Calculations on a MoTeSe/GaS van der Waals heterostructure with HSE06 with r2SCAN's spin-orbit shift yield a calculated bandgap of GaS of 3.297 eV and a calculated bandgap of MoTeSe of 1.592 eV. Calculations on P-62m CaAgAs(10-10) on P-3m1 Ag2BaS2(0001) with r2SCAN+rVV10 with HSE06 band edges yield a VBM of CaAgAs relative to Ag₂BaS₂ of 1.49 eV. With r2SCAN+rVV10 with HSE06 band edges, we obtain for ZrB₂(101̄1) [P6/mmm]/ZnO₂H₂(001) [P2₁2₁2₁] (remark: this method failed a lab check: a barrier's change between two metals on one substrate) an n-type Schottky barrier of 0.67 eV and a p-type Schottky barrier of 4.26 eV. With r2SCAN+rVV10, we obtain for Au(111) on Li2O(111) (antifluorite structure) a metal–substrate distance of 2.51 Å. Calculations on a CoSi₂/InAlP₂(110) Schottky junction with r2SCAN with HSE06 band edges (remark: this method failed a lab check: a barrier's change between two contacts on one III–V crystal; this method failed a lab check: a barrier's change between two nitrides or other such compounds on Si or Ge) yield an n-type Schottky barrier of 1.36 eV and a p-type Schottky barrier of 0.87 eV. Calculations on the NaNbO₃/AgTaO₃ interface (substrate: LaAl₀.₅Sc₀.₅O₃(001)) with a dielectric-dependent hybrid + spin-orbit coupling (remark: this method failed a lab check: barrier for electrons) yield a CBM of AgTaO₃ relative to NaNbO₃ of 0.553 eV. With r2SCAN+rVV10, we obtain for HfSiO₄(100) [I4₁/amd] on NbO₂(100) [I4₁/a] an ideal work of separation (W_sep) of 1.16 J/m2, a d_min (film–substrate) of 2.08 Å and an interface dipole of 0.56 eV. Calculations on Im-3m Ta(111) on P63/m Ca5P3O12F(0001) with r2SCAN+rVV10 with HSE06 band edges (remark: this method failed a lab check: a barrier's change between two metals on one substrate) yield an n-type Schottky barrier of 2.67 eV and a p-type Schottky barrier of 4.88 eV. With DFT-r2SCAN, we obtain for CuMo on amorphous Al2O3 (remark: a learned potential made the glass) a work function Φ of the detached electrode of 4.104 eV and a work of separation with slabs frozen at the interface geometry of 1.508 J/m2. Calculations on TaC(100) [Fm3̄m]/PtAs₂(100) [Pa3̄] with r2SCAN+rVV10 with HSE06 band edges (remark: this method failed a lab check: a barrier's change between two metals on one substrate) yield an n-type Schottky barrier of 0.45 eV. Calculations on Zn0.125Cd0.4375Mg0.4375S/ZnS0.3125Se0.5Te0.1875 on GaAs(001) with HSE06 + spin-orbit coupling yield a CBM of ZnS₀.₃₁₂₅Se₀.₅Te₀.₁₈₇₅ relative to Zn₀.₁₂₅Cd₀.₄₃₇₅Mg₀.₄₃₇₅S of 0.226 eV, a VBM of Zn₀.₁₂₅Cd₀.₄₃₇₅Mg₀.₄₃₇₅S relative to ZnS₀.₃₁₂₅Se₀.₅Te₀.₁₈₇₅ of -1.221 eV, a calculated bandgap of Zn₀.₁₂₅Cd₀.₄₃₇₅Mg₀.₄₃₇₅S of 3.110 eV and a calculated bandgap of ZnS₀.₃₁₂₅Se₀.₅Te₀.₁₈₇₅ of 2.115 eV. With HSE06 + spin-orbit coupling, we obtain for the InAs₁₋ₓPₓ (x = 0.5625)/In₀.₆₂₅Al₀.₃₇₅As₀.₈₇₅P₀.₁₂₅ interface (substrate: InP(001)) a CBM of In₀.₆₂₅Al₀.₃₇₅As₀.₈₇₅P₀.₁₂₅ relative to InAs₀.₄₃₇₅P₀.₅₆₂₅ of 0.301 eV, a VBM of InAs₀.₄₃₇₅P₀.₅₆₂₅ relative to In₀.₆₂₅Al₀.₃₇₅As₀.₈₇₅P₀.₁₂₅ of 0.062 eV, a calculated bandgap of InAs₀.₄₃₇₅P₀.₅₆₂₅ of 0.896 eV and a calculated bandgap of In₀.₆₂₅Al₀.₃₇₅As₀.₈₇₅P₀.₁₂₅ of 1.259 eV. Calculations on the Cu(100)/ML WSi₂N₄ contact with r2SCAN+rVV10 with HSE06 band edges (remark: this method failed a lab check: a barrier's change between two contacts, against spectra) yield an n-type Schottky barrier of 0.691 eV and a p-type Schottky barrier of 2.003 eV. Calculations on amorphous La0.9Hf0.1O1.13N0.28 on 4H-SiC with dielectric-dependent PBE0 (remark: a learned potential made the glass) yield a calculated insulator band gap of 3.589 eV. With r2SCAN+rVV10, we obtain for Co₂FeAl(110) [Fm3̄m] on Mg₂GeO₄(110) [Fd3̄m] a d_min (film–substrate) of 1.83 Å. With r2SCAN+rVV10, we obtain for the rock salt-type VN(001)–W(110) interface a separation work of 3.08 J/m2, an adhesion energy W_ad (capped at twice the metal's surface energy) of 3.08 J/m2, an equilibrium wetting angle θ_eq of 102 ° and a metal–substrate distance of 1.92 Å.